Calculated properties

## ZrTi2O6 in P1, interstitial Mg
the study of a defect in HSE06 (with r2SCAN's lattice and size correction) results
HSE06 trap depth of the deepest defect level, relative to the nearest band edge: 0.79 eV